First-principles data

Li on Ga's site in wurtzite GaN (space group P63mc) (charge +1, spin 3/2, about Cs symmetry, nucleus: Ga with 4 N at 1.92 to 1.96 Å, 3.84 Å from the atom with the most spin, mean of 3 alike) was studied in DFT-HSE06 (remark: a lower, rearranged state exists; the ground state is unsure; the isotropic part lacks core polarization), where its ⁶⁹Ga A-tensor eigenvalue of least magnitude equals -11.0 MHz, its gallium-69 hyperfine parameter along the principal axis of second-strongest coupling equals -12.7 MHz and its principal value of A(⁶⁹Ga) with the greatest magnitude equals -13.0 MHz.